Computed values

HSEsol run on HfTa₃CN₃ (space group Pm3̄m), lattice fixed to that of HfZr₃CN₃ finished: theoretical band gap = 0.00 eV
HSE06+BSE run on Zn₂SCl₂ (space group P3̄m1) finished: binding energy of the lowest direct exciton = 0.410 eV, energy of the lowest bright exciton = 2.802 eV, refractive index at 589 nm with excitons = 2.460